compound & case & theory & remark & result \\
\hline
initially clean amorphous InGaZnO4 after adsorption of 6.0 HF/nm² & 1.16 nm² cell & HSE06//r²SCAN+rVV10 & a rebuilt layer, which a real surface needn't reach; one patch of a glass that a learned potential made & modification-induced vacuum level shift, measured against the potential deep inside the slab -0.83 eV \\
CH2CCH(a) → CH2(a) + CHC(a) at the Si-terminated NiSi2(111) surface & - & harmonic transition-state theory on optB88-vdW//rev-vdW-DF2 & the same calculation in rev-vdW-DF2 missed its lab check on barriers & lg(k_fwd/s⁻¹) at 200 °C -7.3; lg(k_fwd/s⁻¹) at 300 °C -3.5; lg(k_fwd/s⁻¹) at 400 °C -0.8; log10 of the backward rate constant in site⁻¹ s⁻¹ at 300 °C and unit coverages 4.3 \\